DFT results

Formula; Space group; System; Theory; Remark; Result
TaPt3S3Se5; P3m1; -; optB86b-vdW; -; DOS within ~0.4 eV of EF 0.353 states/eV per atom
Ge7SiC8; R3m; 1.5 GPa; rev-vdW-DF2; -; DOS within ~0.4 eV of EF 0.161 states/eV per atom
BAlPSb; Pmm2; -; WC; -; DOS within ~0.4 eV of EF 0.267 states/eV per atom
CuAuLi8; I41/a; (001) in-plane biaxial strain of +1%, no out-of-plane cell relaxation; LDA+SOC; -; "DOS within ~0.4 eV of EF 0.359 states/eV per atom; E_strain 0.664 meV/atom; average in-plane normal stress (+ tensile, − compressive) 0.664 GPa"
Co5Pb; Cmmm; ferromagnetic configuration; PBEsol+SOC; -; "DOS within ~0.4 eV of EF 1.229 states/eV per atom; maximum atom-resolved spin moment 1.492 μ_B; magnitude of the largest atomic orbital magnetic moment 0.083 μ_B"
Pu4LuCo3; I4/mcm; -; r2SCAN; doubtful; "DOS within ~0.4 eV of EF 1.473 states/eV per atom; spin polarization around the Fermi energy 64.38 %; G_VRH 18.07 GPa; polycrystalline Young's modulus (Hill) 49.47 GPa; stiffness matrix element C11 100.4 GPa; stiffness matrix element C12 69.12 GPa"
TiCrSb; Pnma; -; r2SCAN; doubtful; "DOS within ~0.4 eV of EF 0.562 states/eV per atom; G_VRH 45.78 GPa; polycrystalline Young's modulus (Hill) 118.0 GPa; maximum atom-resolved spin moment 3.329 μ_B; ν (Hill average) 0.289; longitudinal acoustic velocity (polycrystalline average) 4.798 km/s"
CoRuAg16; C2/m; -; r2SCAN; -; "DOS within ~0.4 eV of EF 0.351 states/eV per atom; spin polarization around the Fermi energy -23.45 %; maximum atom-resolved spin moment 1.967 μ_B"
Ta2W3CrN6; C2/m; -; r2SCAN; -; DOS within ~0.4 eV of EF 0.386 states/eV per atom
Hf4Zn2In5; P2/m; -; r2SCAN+SOC; -; DOS within ~0.4 eV of EF 0.354 states/eV per atom
Nb4SnC3; P63/mmc; -; vdW-DF2; -; DOS within ~0.4 eV of EF 0.418 states/eV per atom
Ta4SeS11; Pm; -1% equibiaxial strain in (010); LDA; -; DOS within ~0.4 eV of EF 0.165 states/eV per atom